[GGA-PBEsol] Ba2Au2Zn (C2/m), -0.8% equibiaxial strain in (001): calculated energy band gap = 0.00 eV
[PET-OMAD-S+D3(BJ) (machine-learned potential)] Cd8SSe2Te5 (Pmm2): V/N = 30.2 Å³ per atom
[r2SCAN+rVV10] ZrCr2Ge2 (I4/mmm), at 7.5 GPa: net magnetic moment μ = 0.00 μB per atom
[HSE] TlNbF8 (Amm2): calculated energy band gap = 3.33 eV